Calculated properties

CHGNet 0.3.0 (machine-learned potential) run on Ga3O4 [Fd-3m] finished: V/N = 11.3 A^3/atom
PBEsol run on titanium hafnium niobium oxide TiHf2NbO8 [Pmmm, #47], -1.2% biaxial strain in the (100) plane finished: a-axis length = 3.140 angstrom, b = 6.632 angstrom, c = 6.662 angstrom, crystallographic density Dx = 7.490 g cm⁻³, ⟨dNN⟩ = 2.008 angstrom, minimum distance from Hf to its nearest neighbors = 2.024 angstrom
PBE+D2 run on wurtzite AlAs [P63mc], +3% biaxial strain in the (0001) plane finished: E_strain = 19.45 meV/atom, average in-plane stress (tensile positive) = 4.417 GPa
PBEsol run on barium tin titanium oxide Ba2SnTiO6 [Fm-3m, #225], at 3 GPa finished: crystallographic density Dx = 6.791 g cm⁻³, ⟨dNN⟩ = 2.153 angstrom, mean distance d_avg of the 12 nearest atoms from the Ba site = 2.853 angstrom
revPBE run on PbHf2SiO8 [I-4m2, #119] finished: calculated band gap Eg = 1.65 eV
PBEsol run on indium gallium aluminum nitride InGaAl6N8 [Pm, #6], +1.2% uniaxial strain along [010] finished: E_strain = 1.360 meV/atom, uniaxial tensile stress (negative in compression) = 3.336 GPa
GFN1-xTB (tight binding) run on SnSiGe2 [P3m1, #156], -2.4% uniaxial strain along [11-20] finished: E_strain = 3.445 meV/atom, uniaxial tensile stress (negative in compression) = -1.691 GPa
PBE run on vanadium niobium oxide VNbO4 [P-4m2, #115] finished: crystallographic density Dx = 5.605 g cm⁻³, ⟨dNN⟩ = 1.971 angstrom, a-axis length = 3.454 angstrom, c = 5.162 angstrom, mean distance d_avg of the 4 nearest atoms from the V site = 1.985 angstrom